DFT results

Task: estimate the PBEsol+DMFT result for PdPt2Sb2 [R-3m] (+1% uniaxial strain along [1-100]).
Answer: largest lasting moment of a d shell in the paramagnet 0.000 μB, largest instantaneous moment of a d shell 0.710 μB and mass enhancement of the quasiparticles 1.006